Task: estimate the DFT (PBEsol) result for a two-dimensional (2D) nanosheet of AlGa₅SSe₅ (remark: doubtful: the cell and its end members may not have kept one structure).
Answer: alloy formation energy referenced to the corresponding Al₆Se₅S and Ga₆Se₅S sheets -6.139 meV per atom